DFT results

With PBEsol, we obtain for Ga₃Zr₂ (Cmcm) a DOS near E_F (about ±0.2 eV) of 0.450 states/eV per atom, a Voigt–Reuss–Hill shear modulus of 68.39 GPa, a Young's modulus E in the Hill approximation of 172.3 GPa, a Voigt-Reuss-Hill Poisson ratio ν_VRH of 0.260, a polycrystalline longitudinal sound velocity of 5.383 km/s and a polycrystalline shear wave velocity of 3.067 km/s. Calculations on GaNiAgTi (F4̄3m) with LDA (VWN) yield a DOS near E_F (about ±0.2 eV) of 0.531 states/eV per atom and an avg. Fermi velocity v_F of 3.321 10⁵ m/s. Calculations on Ba2PdCu3Ga4 (P-4m2) with r2SCAN yield a DOS near E_F (about ±0.2 eV) of 0.454 states/eV per atom. With r2SCAN, we obtain for Al₂ZrN (Cmmm) (same cell size and shape as ZrTi₂N) a DOS near E_F (about ±0.2 eV) of 0.510 states/eV per atom and an avg. Fermi velocity v_F of 4.985 10⁵ m/s. With r2SCAN, we obtain for YRu (Pm-3m) a DOS near E_F (about ±0.2 eV) of 0.676 states/eV per atom, an avg. Fermi velocity v_F of 6.902 10⁵ m/s, a Voigt–Reuss–Hill shear modulus of 50.44 GPa, a Young's modulus E in the Hill approximation of 132.5 GPa, a C11 of 219.2 GPa and a C12 of 67.94 GPa. Calculations on NiRu₂Nb (P4/mmm) with HSE06 yield a DOS near E_F (about ±0.2 eV) of 0.503 states/eV per atom and an avg. Fermi velocity v_F of 6.629 10⁵ m/s. Calculations on NiCoSi (P6₃/mmc) with r2SCAN yield a DOS near E_F (about ±0.2 eV) of 0.697 states/eV per atom. With r2SCAN, we obtain for NiWTiSi₃ (Amm2) a DOS near E_F (about ±0.2 eV) of 0.467 states/eV per atom. Calculations on Sn₂AgPdCa (I4̄m2) with HSE06 yield a DOS near E_F (about ±0.2 eV) of 0.375 states/eV per atom. With AM05, we obtain for Tl₂Ca₆O (Fm3̄m) a DOS near E_F (about ±0.2 eV) of 1.056 states/eV per atom. Calculations on Ni₂RuV₂Si₄ (P3m1) with SCAN+rVV10 yield a DOS near E_F (about ±0.2 eV) of 0.553 states/eV per atom, a spin polarisation near the Fermi level of 19.69 % and a highest spin moment of any atom of 1.022 μ_B. With PBEsol, we obtain for LuNb2Al4 (I4/mmm) a DOS near E_F (about ±0.2 eV) of 0.491 states/eV per atom.